First-principles data

1. CdZnIn4O8 (space group F-43m, no. 216): PBEsol cell volume per atom 13 Å^3/atom
2. PdAu2Ag2Sb (space group P-4m2): CHGNet 0.3.0 (machine-learned potential) cell volume per atom 22 Å^3/atom
3. MgZnSi2O6 (space group R3, no. 146), -2.4% [11-20] uniaxial strain: PBEsol cell volume per atom 9 Å^3/atom
4. PdNiAu2Sn4 (space group P-3m1, no. 164): PBEsol cell volume per atom 20 Å^3/atom